gas-phase abstraction reaction of Cl atoms with Zn(C2H5)2 to give Zn(C2H4)(C2H5) and HCl | ωB97X-D3(BJ) | Hirshfeld stockholder charge on the first product's zinc atom 0.46 e | Cl-H distance (new bond, second product) 1.28 Å | MBO of the newly formed Cl–H bond in product 2 0.99 | Hirshfeld (stockholder) charge on the second product's Cl atom -0.13 e